ordered Sn0.5Ge0.5Te (space group Pmc21), isolated sheet, 1L nanosheet | r²SCAN+rVV10 | cleavage energy Ecl 0.46 J/m2
ordered In0.75Ga0.25As (space group R3m), neutral vacancy on the Ga sublattice (site 1 of 2), 48-atom supercell, elemental reference states | SevenNet-l3i5 (machine-learned potential) | defect formation energy 1.99 eV
CdZn3Se2Te2 (space group P3m1), (11-20) surface, 6.3 Å film | DFT-PBEsol | IP 5.60 eV
Mg2Ir3Zn6 intermetallic (space group C2/m), neutral vacancy on the Ir sublattice (next to 1 Ir, 3 Mg and 8 Zn), 33-atom supercell, elemental reference states | DFT-HSE06 (remark: doubtful: it includes the strain energy of another functional's geometry) | defect formation energy 1.22 eV